Within DFT-r2SCAN, ScGeTaO6 (P4_2nm) (at 300 K) is found to have a 50% thermal conductivity accumulation frequency of 68 cm^-1 and a 90% thermal conductivity accumulation frequency of 228 cm^-1.